## amorphous InGaZnO4 of low density (4.75 g/cm³), O atom (bonded to 1 In and 2 Zn; 4.00 Å from the defect) at an O vacancy holding two H (charge +2; as one H on metal and a hydroxyl; the missing O was bonded to 2 In, 1 Ga and 1 Zn; nearest metals Ga at 1.9 Å, In at 2.2 Å, In at 2.6 Å, Zn at 2.6 Å and Zn at 3.5 Å)
r2SCAN results
remark: not checked against measurements; a learned potential made the glass; without the cell's charged background, about 0.2 eV higher per unit of positive charge; with the core hole its sign may differ
O 1s binding energy shift without final-state effects, relative to the O average in the defect-free film: 0.06 eV
change in the atom's initial-state O 1s binding energy on introducing the defect: 0.43 eV